DFT results

With HSE06, we obtain for Li3RbS2 in C2/m a shortest bond length from Li to its first coordination sphere of 2.268 Å and a longest Li bond length in the first coordination shell of 2.787 Å. Calculations on beta-TaLi3O4 in C2/c with HSE06 yield a shortest bond length from Li to its first coordination sphere of 2.031 Å and a longest Li bond length in the first coordination shell of 2.234 Å. Calculations on AlLiSiGeO6 in P2 with HSE06 yield a shortest bond length from Li to its first coordination sphere of 1.969 Å and a longest Li bond length in the first coordination shell of 2.010 Å. Calculations on LiRbH2Br2Cl2 in C2 with HSE06 yield a shortest bond length from Li to its first coordination sphere of 2.484 Å and a longest Li bond length in the first coordination shell of 2.519 Å. With r²SCAN, we obtain for LiGe2 in R-3m (+3% strain along [0001], no Poisson relaxation) (remark: doubtful) a shortest bond length from Li to its first coordination sphere of 2.786 Å and a longest Li bond length in the first coordination shell of 2.886 Å.